Simulation summary

Compound  System  Theory  Remark  Result
the reaction Mo((CH3)3CN)(NH3)* → Mo((CH3)3CNH)(NH2)* on Mo/N-terminated β-Mo2N(001)  -  r2SCAN+rVV10//rev-vdW-DF2  the same calculation in rev-vdW-DF2 missed its lab check  transition-state energy relative to the adsorbed reactant 1.29 eV
the reaction CH3CO* → CH3C* + O* on Rh(211)  -  RPBE//rev-vdW-DF2  -  transition-state energy relative to the adsorbed reactant 1.47 eV
bond-breaking step MoCl<sub>5</sub>* → MoCl<sub>4</sub>* + chlorine adatom on molybdenum (110) with a preadsorbed NH density of 5.3 nm⁻²  cell cross-section 1.12 nm^2  rev-vdW-DF2  this method missed its lab check on clean surfaces' barriers; the layer rearranges into a higher form than its reference, and a lower one may exist; an adsorbed state may be short-lived; it may split as it lands; further bonds break past the saddle  transition-state energy relative to the adsorbed reactant 0.09 eV
reaction Ni(CH3N(CH2)CH2CH(CH3)O)* → Ni* + CH3N(CH2)CH2CH(CH3)O* on Ni-terminated δ-Ni2Si(100) (axes b < a < c)  -  r2SCAN+rVV10//rev-vdW-DF2  the same calculation in rev-vdW-DF2 missed its lab check; the barrier may be too low, as DFT didn't follow the whole path; DFT didn't follow the whole path  transition-state energy relative to the adsorbed reactant 1.06 eV
dissociation of adsorbed NH<sub>3</sub> into adsorbed NH<sub>2</sub> and H on Mo/Si-terminated tetragonal MoSi<sub>2</sub>(110)  -  r2SCAN+rVV10//rev-vdW-DF2  the same calculation in rev-vdW-DF2 missed its lab check  transition-state energy relative to the adsorbed reactant 1.70 eV; saddle-point energy with respect to the gaseous reactant 0.44 eV
the reaction Si2H6* → 2 SiH3* on W(110)  -  RPBE//rev-vdW-DF2  an adsorbate has partly split; it probably has a faster way to split  transition-state energy relative to the adsorbed reactant 0.62 eV
reaction Zn(iPr-amd)* → Zn* + iPr-amd* on Cu(111)  iPr-amd: N,N'-diisopropylacetamidinate  optB88-vdW//rev-vdW-DF2  the same calculation in rev-vdW-DF2 missed its lab check; the saddle has no imaginary mode on a rigid slab  transition-state energy relative to the adsorbed reactant 0.49 eV
the reaction CH3CCHC* → CH2CCHC* + H* on Ni/Si-terminated NiSi(111)  -  RPBE//rev-vdW-DF2  -  transition-state energy relative to the adsorbed reactant 1.58 eV
CHCHCHCHC(a) → CCHCHCHC(a) + H(a) on the Al-terminated (001) face of θ-CuAl<sub>2</sub>  -  rev-vdW-DF2  this method missed its lab check  transition-state energy relative to the adsorbed reactant 0.89 eV
CH<sub>4</sub>(ads) → CH<sub>3</sub>(ads) + H(ads) on Si-terminated NbSi<sub>2</sub>(10-12)  -  optB88-vdW//rev-vdW-DF2  the same calculation in rev-vdW-DF2 missed its lab check; the surface itself rearranges  transition-state energy relative to the adsorbed reactant 1.18 eV; saddle-point energy with respect to the gaseous reactant 1.00 eV
scission of surface-bound CH<sub>2</sub>C into surface-bound CH<sub>2</sub> and a carbon adatom on the Al/Co termination of CoAl(110)  -  optB88-vdW//rev-vdW-DF2  the same calculation in rev-vdW-DF2 missed its lab check  transition-state energy relative to the adsorbed reactant 1.97 eV
surface reaction NHCH<sub>2</sub>CH<sub>2</sub>N_ads → NCH<sub>2</sub>CH<sub>2</sub>N_ads + H_ads on NiAl(110), Al/Ni termination  -  rev-vdW-DF2  this method missed its lab check  transition-state energy relative to the adsorbed reactant 1.02 eV
the reaction RuH(PF2)(PF3)* → RuH(PF2)* + PF3* on Ru(0001)  -  optB88-vdW//rev-vdW-DF2  the same calculation in rev-vdW-DF2 missed its lab check; an earlier saddle may be higher  transition-state energy relative to the adsorbed reactant 0.45 eV
the reaction Ti(N(CH3)2)(NH3)(Cp)* → Ti(NH3)(Cp)* + N(CH3)2* on N/Ti-terminated TiN(100)  -  rev-vdW-DF2  this method missed its lab check; a lower path, on which other bonds change too, may exist  transition-state energy relative to the adsorbed reactant 1.40 eV
reaction (Cp)* → cyclo[CCHCHCHCH]* + H* on Si-terminated CoSi2(111) precovered with 16.1 Si per nm²  cell cross-section 1.12 nm^2  RPBE//rev-vdW-DF2  the barrier may be too high, as the path starts above the reactants' lowest state  transition-state energy relative to the adsorbed reactant 1.38 eV; reverse activation barrier from the separately adsorbed products 1.15 eV; ΔE<sub>a</sub>,app (covered − clean), with gas-phase reference states 0.36 eV
NH<sub>2</sub>* dissociation to NH* + H* over Si-terminated TiSi(210) (lattice constants b < c < a)  -  rev-vdW-DF2  this method missed its lab check  transition-state energy relative to the adsorbed reactant 0.85 eV
decomposition of surface-bound CH<sub>3</sub>N(CH<sub>3</sub>)CHCN(CH<sub>3</sub>)CH<sub>3</sub> to surface-bound CH<sub>3</sub>N(CH<sub>2</sub>)CHCN(CH<sub>3</sub>)CH<sub>3</sub> and hydrogen adatom on Co(0001)  -  r2SCAN+rVV10//rev-vdW-DF2  the same calculation in rev-vdW-DF2 missed its lab check  transition-state energy relative to the adsorbed reactant 0.99 eV
the reaction RuO4* → RuO3* + O* on Ru/Si-terminated CsCl-type RuSi(110)  -  r2SCAN+rVV10//rev-vdW-DF2  the same calculation in rev-vdW-DF2 missed its lab check; the surface itself rearranges; a reactant or product has no intact minimum  transition-state energy relative to the adsorbed reactant 0.90 eV; saddle-point energy with respect to the gaseous reactant -4.54 eV
the reaction SiI2* → SiI* + I* on Co/Si-terminated CoSi(100)  -  r2SCAN+rVV10//rev-vdW-DF2  the same calculation in rev-vdW-DF2 missed its lab check; the slab's lower magnetic state isn't used  transition-state energy relative to the adsorbed reactant 0.26 eV; saddle-point energy with respect to the gaseous reactant -3.75 eV
scission of a ring bond in cyclo[C(C)CCHCHCH]*, yielding CCHCHCHCC*, on Ir(111)  -  optB88-vdW//rev-vdW-DF2  the same calculation in rev-vdW-DF2 missed its lab check  transition-state energy relative to the adsorbed reactant 0.93 eV
the reaction Pt(CH2)* → Pt* + CH2* on Pt(111)  -  optB88-vdW//rev-vdW-DF2  the same calculation in rev-vdW-DF2 missed its lab check  transition-state energy relative to the adsorbed reactant 0.76 eV
reaction Rh(acac)(CO)* → Rh(acac)* + CO* on Si-terminated MnP-type RhSi(011) (axes b < a < c)  acac: acetylacetonate  r2SCAN+rVV10//rev-vdW-DF2  the same calculation in rev-vdW-DF2 missed its lab check  transition-state energy relative to the adsorbed reactant 1.05 eV
SiH<sub>2</sub>OCH(CH<sub>2</sub>N(CH<sub>3</sub>)<sub>2</sub>)(CH<sub>3</sub>)(a) fragmentation to SiHOCH(CH<sub>2</sub>N(CH<sub>3</sub>)<sub>2</sub>)(CH<sub>3</sub>)(a) + H(a) on (111)-oriented NiSi<sub>2</sub> with a terminating layer of Si  -  optB88-vdW//rev-vdW-DF2  the same calculation in rev-vdW-DF2 missed its lab check  transition-state energy relative to the adsorbed reactant 1.04 eV
reaction Ir(acac)2* → Ir(CH3C(O)CHC(CH2)O)(acac)* + H* on Al/Ir-terminated IrAl(110)  acac: acetylacetonate  optB88-vdW//rev-vdW-DF2  the same calculation in rev-vdW-DF2 missed its lab check  transition-state energy relative to the adsorbed reactant 0.44 eV
the reaction CH3NH* → CH3N* + H* on Hf/N-terminated HfN(100)  -  rev-vdW-DF2  this method missed its lab check; the program warned about an electronic state  transition-state energy relative to the adsorbed reactant 1.62 eV
the reaction CH3F* → CH3* + F* on Al-terminated Al3Ti(110)  -  optB88-vdW//rev-vdW-DF2  the same calculation in rev-vdW-DF2 missed its lab check  transition-state energy relative to the adsorbed reactant 0.48 eV; saddle-point energy with respect to the gaseous reactant 0.21 eV
decomposition of surface-bound BH<sub>3</sub> to surface-bound BH<sub>2</sub> and hydrogen adatom on Ni(111)  -  r2SCAN+rVV10//rev-vdW-DF2  the same calculation in rev-vdW-DF2 missed its lab check  transition-state energy relative to the adsorbed reactant 0.36 eV; saddle-point energy with respect to the gaseous reactant -2.20 eV
dissociation of Ta(NH)I* into Ta(NH)* and I* on N-terminated ε-TaN(10-11)  -  r2SCAN+rVV10//rev-vdW-DF2  the same calculation in rev-vdW-DF2 missed its lab check  transition-state energy relative to the adsorbed reactant 0.27 eV
elementary step HI* → H* + I* on the Si-terminated (011) facet of IrSi (indexed in the cell with b < a < c)  -  optB88-vdW//rev-vdW-DF2  the same calculation in rev-vdW-DF2 missed its lab check; the saddle is mainly another motion than the bond's breaking  transition-state energy relative to the adsorbed reactant 0.09 eV; saddle-point energy with respect to the gaseous reactant -0.35 eV